First-principles data

When monoclinic TiTa$_2$NbC$_4$ in P2/m, #10 (uniaxially strained by +1.6% along [010]) is calculated with PBE, the distance from carbon to the furthest atom in its first coordination sphere is 2.244 Å and the strain averaged over the two transverse directions is -0.346 %.